Computed values

HSE06 on r²SCAN geometries run on a-InGaZnO4 obtained at a quenching rate of 270 K ps⁻¹, Zn atom (bonded to 4 O at 1.90 to 2.04 Å), quenched, defect-free, sample ID 6 (remark: such values missed their lab check; a learned potential made the glass) finished: C_Q(⁶⁷Zn) = 19.0 MHz